Experimentally, CuInSe2 (I-42d) has a = 5.782, c = 11.564 Å (chalcopyrite). According to DFT-PBEsol, chalcopyrite copper indium diselenide has a unit-cell parameter a of 5.776 Å and a lattice parameter c of 11.59 Å. At the DFT-r2SCAN level, Pb<sub>3</sub>SnO<sub>6</sub> in R-3 shows a unit-cell parameter a of 5.930 Å and a lattice parameter c of 14.19 Å.